Simulation summary

When Cd substituting for Ga in Li2GaAlO4 [C2/m] (1 in 4) is calculated with DFT-PBE (remark: doubtful: it includes the strain energy of another functional's geometry), the substitutional energy is 4.6 eV.
When BaGa5 [P6/mmm] is calculated with WC, the DOS within ~0.4 eV of EF is 0.446 states/eV per atom.
We ran DFT-PBEsol on C substituting for N (site 4 of 4) in GeSi2N4 [R3m] (1 in 16) and found that its computed largest eigenvalue gap in the neighborhood of the Fermi level is 1.640 eV and its computed gap between the highest occupied and lowest unoccupied levels is 0.000 eV.
When B2 iron rhodium is calculated with RPBE (remark: doubtful: it includes the strain energy of another functional's geometry), the formation energy per atom is -0.1 eV/atom.
When a (110)-oriented film of HgNa₂O₂ (around 7 Å in thickness) is calculated with LAK, the electron affinity χ is 2.8 eV.
When ZrTiSi4 [Pmmn] is calculated with PBE+rVV10L, the DOS within ~0.4 eV of EF is 0.259 states/eV per atom.
When δ-WN [P-6m2] is calculated with RPBE, the DOS within ~0.4 eV of EF is 0.503 states/eV per atom.
We ran PET-OMAD-S (machine-learned potential) on monoclinic SnGe₂CSi₈ [C2] and found that its bulk modulus K is 90 GPa.
When monoclinic Sn₂Ge₂SSe₃ [Pm] is calculated with PW91, the reciprocal of the direction-averaged inverse hole effective mass is 0.420 m0.
When InBP2 [R3m] is calculated with PET-OMat-S (machine-learned potential), the mean atomic volume is 18 Å³ per atom.
When CuAu-ordered GaAlAs₂ [P4̄m2] is calculated with DFT-PBEsol, the mean atomic volume is 23 Å³ per atom.
When Ba2Se3S [P1] is calculated with PET-MAD-S 1.6 (machine-learned potential), the bulk modulus K is 33 GPa.